Calculations on SiO2 (Ima2) (+0.75% biaxial strain in the (100) plane) with PBEsol yield an average electron effective mass of 0.61 mₑ. Experimentally, SiO2 (amorphous) has an electron mass of 0.5 m_e (film, tunnelling effective mass, thermally grown thin oxide, Fowler-Nordheim tunnelling). Calculations on La2ScAlO6 (C2/m, no. 12) (biaxially strained by +3% in the (100) plane, cell otherwise fixed) with r2SCAN yield an average electron effective mass of 0.98 mₑ. Calculations on ordered W0.5Mo0.5O3 (Pmma, no. 51) with PBE (remark: doubtful: the gap is so narrow that the bands may be inverted) yield an average electron effective mass of 0.23 mₑ. With r2SCAN, we obtain for Li4Nb3Mn3Te2O16 (Cm, no. 8) (+1.2% [010] uniaxial strain) (remark: not the ground state) an average electron effective mass of 2.30 mₑ. Calculations on Cs3Cl2I (P-6m2, no. 187) with PBE yield an average electron effective mass of 0.41 mₑ. With PBE, we obtain for Cs4HFCl2 (Cmmm, no. 65) (remark: doubtful) an average electron effective mass of 0.91 mₑ. With PBE+D4, we obtain for GaAlO3 (R3m, no. 160) ((0001)-plane biaxial strain: -2%) an average electron effective mass of 0.35 mₑ. Calculations on 10H-SiC (P3m1) (-1% uniaxial strain along [1-100]) with r2SCAN yield an average electron effective mass of 0.47 mₑ. In experiments on unstrained SiC (α, wurtzite, P63mc), the electron mass is 0.6 m_e. With GLLB-SC, we obtain for CdHg3Zn2S6 (P3m1, no. 156) an average electron effective mass of 0.10 mₑ. Calculations on Mg4CdZnO6 (P2/m) with LDA yield an average electron effective mass of 0.31 mₑ. Calculations on Mg5ZnS6 (C2/m, no. 12) (-2% [100] uniaxial strain) with PBEsol yield an average electron effective mass of 0.38 mₑ. With PBE, we obtain for spinel CdCr2S4 (Fd-3m) an average electron effective mass of 0.24 mₑ.